When L21 SnCo2Sc (at a pressure of 20 GPa) is calculated with OFR2, the net magnetic moment μ is 0.26 μB/atom. Measurements on SnCo2Sc (Fm-3m) at ambient pressure find a saturation moment per atom of 0.255 μB (at 4.2 or 5 K).
When PtLaAs (I41md) is calculated with DFT-PBEsol, the lowest Γ-point phonon frequency excluding acoustic modes (imaginary reported as negative) is 39.08 cm^-1.
We ran DFT-PBEsol on InAg2NaCl6 (R3) (-4.5% (0001) biaxial strain) and found that its lowest Γ-point phonon frequency excluding acoustic modes (imaginary reported as negative) is 42.54 cm^-1, its mean high-frequency relative permittivity is 3.953 and its mean long-wavelength refractive index is 1.988.
We ran DFT-PBEsol on Al2RuW (Cmcm) and found that its electronic density of states near the Fermi level (within about 0.2 eV) is 0.783 states/eV per atom.
We ran DFT-PBEsol on BaSrMoWO8 (I-4m2) and found that its bulk modulus K is 62 GPa.
When MgCdSe2 (P21/m) is calculated with DFT-PBEsol, the mean atomic volume is 24.2 A^3/atom.
We ran DFT-PBEsol on Mo2WTa2 (I4mm) and found that its C33 is 441.5 GPa, its C44 is 90.74 GPa, its direction-averaged Drude plasma frequency is 7.142 eV, its ħω_p,ab is 7.422 eV, its c-axis unscreened plasma energy is 6.547 eV and its (ρλ)_avg over directions is 7.862 10⁻¹⁶ Ω m².
We ran HSE12s on IrRuMoO6 (P3m1) (-1% (0001) biaxial strain) and found that its electronic density of states near the Fermi level (within about 0.2 eV) is 0.168 states/eV per atom, its spin polarisation of the electronic states near the Fermi level is 20.62 %, its largest single-site spin moment (m_max) is 1.409 μ_B, its total energy per atom referenced to zero strain is 5.792 meV/atom and its mean in-plane stress σ_∥ (positive = tensile) is -6.773 GPa.
When AuIn3As2Te2 (P-4m2) (at 8 GPa) is calculated with DFT-HSE06, the calculated direct band gap is 0.339 eV.
When Cu2B2S3Se (C2) is calculated with PET-OMat-S (machine-learned potential), the mean atomic volume is 14.9 A^3/atom.
We ran WC on InAgSe2O8 (C2/m) and found that its calculated VBM–CBM gap is 1.19 eV.
We ran DFT-r2SCAN on Cr7Mo (I4/mmm) and found that its electronic density of states near the Fermi level (within about 0.2 eV) is 0.617 states/eV per atom.
When Cd4SiGeO8 (F-43m) (in the Zn4SiGeO8 lattice) is calculated with HLE16, the mean high-frequency relative permittivity is 3.351, the mean long-wavelength refractive index is 1.831 and the Δn (n_e − n_o) is 0.000.
When InGa2Sb3 (I-4m2) is calculated with SCAN+rVV10, the E_f is -0.12 eV atom⁻¹.
When Ge2Sn2Si3C (Amm2) is calculated with DFT-HSE06, the bulk modulus K is 82 GPa.
We ran DFT (LDA) on InFeMn2 (F-43m) (remark: not the ground state) and found that its net magnetic moment μ is 2.02 μB/atom.